Calculated properties

According to HSE06, rhombohedral Ba2BiSbO6 ((0001)-plane biaxial strain: +2%, cell clamped out of plane) has a calculated band gap of 2.78 eV.

At the r²SCAN level, Al4Se3STe2 (C2) shows a calculated band gap of 1.32 eV.